Simulation summary

According to r2SCANh, Sn₂LiKTe₃ in P4/nmm has a volume of 33 Å^3/atom. According to DFT-r2SCAN, Nb₅C₄N in R3m has a relative width of the superconducting gap distribution on the Fermi surface (r2SCAN functional) of 53 %, a r2SCAN superconducting coherence length in the clean limit of 15 nm, a clean-limit London penetration depth of 77 nm, a r2SCAN product λ⟨ω²⟩ of EPC constant and mean square phonon frequency of 1261 meV² and a r2SCAN logarithmically averaged phonon energy ħω_log of 20.4 meV. At the r2SCAN+D4 level, Li2Ge2S5 in Pmm2 shows a bulk modulus B0 of 36 GPa. According to Meep, on r2SCAN+rVV10 with the gap of HSE06, Sb₄O₄BrF₃ in Pm has a wire-grid PER at 193 nm of 53.4 dB and a wire-grid transmittance T at λ = 193 nm of 27 %. At the DFT-r2SCAN level, Re₈WC in P-6m2 shows a reflectivity at 58.4 nm (TDDFT) of 48.4 %, a reflectivity at 30.4 nm (TDDFT) of 0.32 %, an inverse absorption coefficient α⁻¹ at 58.4 nm from time-dependent density functional theory of 4.2 nm and an inverse absorption coefficient α⁻¹ at 30.4 nm from time-dependent density functional theory of 30.6 nm. According to DFT-r2SCAN, AgGdO₃ in Pbcm has a calculated band-gap energy of 1.7 eV. According to DFT-r2SCAN, Mg₃Ca₃LiNa₂Sb₂AsTe₃ in P31m has a D_calc of 3.73 g/cm³, a ΔE vs. competing phases of 70 meV/atom and a cohesive energy of the solid of 3.14 eV per atom. According to r2SCAN+U, Cu4Co3AlO8 in R-3m has a volume of 10 Å^3/atom. According to r2SCAN+rVV10, TlNa₃F₆ in P31c has a magnetic moment per atom of 0.0 μB/atom. According to DFT-r2SCAN, AlSc₄N₄ in I4/mmm has a volume of 12 Å^3/atom. At the DFT-r2SCAN level, ScSrGe in P4/nmm shows a modulus of elasticity in shear of 33 GPa and an E of 79 GPa. At the DFT-r2SCAN level, VNb₂B₆ in R-3m shows a modulus of elasticity in shear of 223 GPa and an E of 526 GPa.